[PBEsol] CoAg3TiAl3 in P2: average volume per atom = 15.1 Å³/atom
[HSE06] Y3Ru2In in P4/mmm, zinc replacing indium, 1 in 4: substitution energy = 0.54 eV